First-principles data

With DFT-PBEsol, we obtain for Pb2SiGe3 in Cm a density of states within about 0.2 eV of the Fermi level of 0.115 states/eV per atom, a shear modulus (Hill average) of 27.07 GPa, a Young's modulus (Hill average) of 68.84 GPa, a Poisson's ratio (Hill average) of 0.272, a longitudinal speed of sound in a polycrystal of 3.611 km/s and a transverse speed of sound in a polycrystal of 2.022 km/s. With DFT-PBEsol, we obtain for In5As2Sb3 in R-3m a density of states within about 0.2 eV of the Fermi level of 0.548 states/eV per atom, a shear modulus (Hill average) of 22.91 GPa, a Young's modulus (Hill average) of 61.11 GPa, an elastic constant C11 of 91.81 GPa, an elastic constant C12 of 38.00 GPa and an elastic constant C13 of 53.14 GPa.